Sm4Tl3Si2 in Cmmm by DFT-PBEsol → mean atomic volume 25 Å³ per atom